First-principles data

Calculations on Cs<sub>3</sub>SrPb<sub>2</sub>Cl<sub>9</sub> in #164 with r²SCAN+D3(BJ) (remark: doubtful: it includes the strain energy of another functional's geometry) yield a mixing enthalpy with respect to Pm-3m CsPbCl<sub>3</sub> and Pm-3m CsSrCl<sub>3</sub> of 5.118 meV per atom.